PBEsol, at 300 K with vibrations run on RbKLiFeF6 in F-43m finished: PBEsol volume at 300 K including vibrational effects = 13.87 Å³ per atom
PBEsol, at 300 K with vibrations run on MnNiAl2 in P4/mmm finished: PBEsol volume at 300 K including vibrational effects = 12.31 Å³ per atom